First-principles data

When a (10-11)-oriented Co2 Ni2 Pt1 surface (R-3m) (8.9 Å thick film) is calculated with r²SCAN+rVV10, the work function is 4.8 eV.

We ran v2-sregTM on W incorporated on the Ti sublattice (W(Ti)) in ordered TiIn0.5Ga0.5 (P4/mmm) (site fraction 1/16) and found that its density of states within about 0.4 eV of the Fermi level is 0.687 states/eV per atom.

When Ag substituting for Cu (site 1 of 2) in Cu3AsS3Se (Cm) (1 in 12) is calculated with r2SCAN, the lattice constant a is 7.642 Å, the lattice constant b is 7.605 Å, the lattice constant c is 6.503 Å, the mean distance from the doped site to its 4 nearest neighbours is 2.531 Å and the change in volume per atom is 1.771 %.

When a (010)-oriented Co1 Ge4 Ni1 Ru2 surface (Cm) (5.6 Å thick film) is calculated with HSEsol, the density of states within about 0.2 eV of the Fermi level is 0.285 states/eV per atom.

We ran HSE06 on a neutral Te monovacancy (V(Te)) (site 1 of 2) in P1 Si2 Te3 Y6 (C2/m) (36-atom supercell, elemental reference states) (remark: doubtful: it includes the strain energy of another functional's geometry) and found that its formation energy is 4.2 eV.

We ran HSE12+SOC on a (100)-oriented ordered ZnSe0.4Te0.6 surface (Imm2) (4.2 Å thick film) (remark: doubtful: it includes the strain energy of another functional's geometry) and found that its surface energy is 0.2 J/m2.

We ran HSE12s on a (100)-oriented Al3 Cu1 Ru2 surface (P4/nmm) (4.2 Å thick film) and found that its density of states within about 0.2 eV of the Fermi level is 0.484 states/eV per atom.

We ran r²SCAN+D3(BJ) on Br incorporated on the O sublattice (Br(O)) (site 1 of 3) in O3 S1 (P2_1/c) (site fraction 1/24) and found that its net spin moment of the cell is 1 μB and its largest spin moment on one atom is 0.176 μB.